| formula | system | theory | magnesium-25 quadrupole coupling constant eQV_zz/h [MHz] | asymmetry parameter of the electric-field-gradient (EFG) tensor | spin density integrated over the atom's Voronoi cell [electrons] | l = 0 projected spin population in the atom's PAW sphere [electrons] | p contribution to the site's PAW-sphere spin magnetisation [electrons] | integrated d spin density inside the atomic PAW sphere [electrons] |
|---|---|---|---|---|---|---|---|---|
| rock-salt MgO | vacancy–vacancy complex (Vac_{Mg}–Vac_{O}), charge -1, spin 1/2, about C4v symmetry, nucleus: Mg with 5 O at 2.04 to 2.09 Å, with the most spin | hybrid DFT (HSE06) | 4.44 | 0.00 | 0.177 | 0.009 | 0.011 | 0.004 |